With B3LYP-D4/C-PCM, we obtain for the second transition state in the aqueous cleavage of the Si-O bond of SiH(OSiH3)2-OSiH3 (a cluster model of hydrogen silsesquioxane) by F⁻ (3 further explicit waters, etchant at 1 mol/L, associative path; at this point: Si-O breaks) a Si-O distance (bond to the leaving group) of 2.550 Å and a magnitude of the imaginary frequency of 56 cm-1.